Simulation summary

| compound | space group | system | theory | remark | result |
|---|---|---|---|---|---|
| In2S3 | R-3 | - | CHGNet 0.3.0 (machine-learned potential) | - | lowest optical phonon frequency at Γ (imaginary shown as negative) -26.52 cm⁻¹ |
| MoSi2-type AlAu2 | I4/mmm, tetragonal | - | PBEsol | - | lowest optical phonon frequency at Γ (imaginary shown as negative) 92.53 cm⁻¹ |
| N3Sc2Y | P-3m1, trigonal | -2% axial strain in the [0001] direction | PBEsol | - | lowest optical phonon frequency at Γ (imaginary shown as negative) 161.3 cm⁻¹ |
| In2LuN4Sc | Cm, monoclinic | - | PET-OMAD-S (machine-learned potential) | - | lowest optical phonon frequency at Γ (imaginary shown as negative) 121.0 cm⁻¹ |
| Cd6S3SeTe2 | P3m1, trigonal | - | PET-MAD-S 1.6 (machine-learned potential) | - | lowest optical phonon frequency at Γ (imaginary shown as negative) 20.48 cm⁻¹ |
| GeO8Zr3 | Pmm2, orthorhombic | - | MACE-MPA-0 (machine-learned potential) | - | lowest optical phonon frequency at Γ (imaginary shown as negative) 80.92 cm⁻¹ |
| In2GaAs3 | I-4m2 | +1.2% biaxial strain in the (001) plane | PET-OMat-S (machine-learned potential) | - | lowest optical phonon frequency at Γ (imaginary shown as negative) 51.30 cm⁻¹ |
| Ga4N3P | P-43m, cubic | in the unit cell of Al4N3P | PET-OMAD-S (machine-learned potential) | - | lowest optical phonon frequency at Γ (imaginary shown as negative) 148.7 cm⁻¹ |
| MoTe4W | - | two-dimensional crystal, biaxially strained in plane by +2.4% | PBE | - | lowest optical phonon frequency at Γ (imaginary shown as negative) 68.27 cm⁻¹ |
| CHf2Si | Pmmn, orthorhombic | - | PET-MAD-S 1.6 (machine-learned potential) | - | lowest optical phonon frequency at Γ (imaginary shown as negative) 35.16 cm⁻¹ |
| C5PbSi4 | R3m, rhombohedral | - | PBE | - | lowest optical phonon frequency at Γ (imaginary shown as negative) 76.37 cm⁻¹ |
| CdS2Zn | P3m1, trigonal | - | PBEsol | - | lowest optical phonon frequency at Γ (imaginary shown as negative) 49.46 cm⁻¹; mean high-frequency relative permittivity 6.180; long-wavelength index of refraction (isotropic average) 2.486 |
| AlGaIn2S6 | Cm, monoclinic | - | MACE-MPA-0+D3(BJ) (machine-learned potential) | - | lowest optical phonon frequency at Γ (imaginary shown as negative) 41.43 cm⁻¹ |
| NiV2 | Fm-3m, cubic | - | PBEsol | - | lowest optical phonon frequency at Γ (imaginary shown as negative) 227.6 cm⁻¹ |
| cubic perovskite HfO3Sr | - | +1.6% axial strain in the [110] direction | PBE | - | lowest optical phonon frequency at Γ (imaginary shown as negative) -49.22 cm⁻¹; mean high-frequency relative permittivity 4.365; long-wavelength index of refraction (isotropic average) 2.089 |
| ZrSiS | P4/nmm | - | r2SCAN | - | lowest optical phonon frequency at Γ (imaginary shown as negative) 130.8 cm⁻¹ |
| Ge3Si3Sn2 | Cm, monoclinic | - | PET-MAD-S 1.6 (machine-learned potential) | - | lowest optical phonon frequency at Γ (imaginary shown as negative) 55.36 cm⁻¹ |
| Co3Mn2Ni3 | P-4m2, tetragonal | - | PET-OMat-S (machine-learned potential) | - | lowest optical phonon frequency at Γ (imaginary shown as negative) 155.3 cm⁻¹ |
| LiS2Sb | R-3m, rhombohedral | - | PBE | - | lowest optical phonon frequency at Γ (imaginary shown as negative) 36.73 cm⁻¹ |
| Ba3NBi | P63/mmc | - | MACE-MPA-0 (machine-learned potential) | - | lowest optical phonon frequency at Γ (imaginary shown as negative) 18.45 cm⁻¹ |
| BaAg2Se2 | I4/mmm | +2% biaxial strain in the (001) plane, other dimensions held | PBE | - | lowest optical phonon frequency at Γ (imaginary shown as negative) 40.26 cm⁻¹ |
| Ba2O6SnZr | P4/mmm, tetragonal | - | SevenNet-l3i5 (machine-learned potential) | - | lowest optical phonon frequency at Γ (imaginary shown as negative) 79.42 cm⁻¹ |
| AuLi2P | P6_3/mmc, hexagonal | +2.4% biaxial strain parallel to (0001), zero out-of-plane strain | PBEsol | - | lowest optical phonon frequency at Γ (imaginary shown as negative) 32.01 cm⁻¹ |
| Ti2CS2 | I4/mmm | - | LDA | doubtful: it relaxed to a cell whose proportions differ from the given one's by over 8% | lowest optical phonon frequency at Γ (imaginary shown as negative) 136.0 cm⁻¹ |